cubic NaZnPbSb (space group F4̄3m) | LAK | enthalpy of formation 0.0 eV per atom
cubic ScNbMnFe (space group F4̄3m) | DFT-PBEsol | elastic-constant Debye temperature TD 428.5 K
tetragonal ordered SnS₀.₅Se₀.₅ (space group P4̄m2) | SevenNet-0 (machine-learned potential) (remark: doubtful: it relaxed to a cell whose proportions differ from the given one's by over 8%) | volume per atom 33 A^3/atom
monoclinic Cr₂MoTe₆ (space group C2/m), in the unit cell of V₂MoTe₆ | rVV10 (remark: doubtful) | net spin moment 0.4 μB/atom